Calculated properties

AcAm3N4 (Cmmm) by r2SCAN → nearest neighbours (Am–N) 2.44 Å, nearest neighbours (Ac–N) 2.69 Å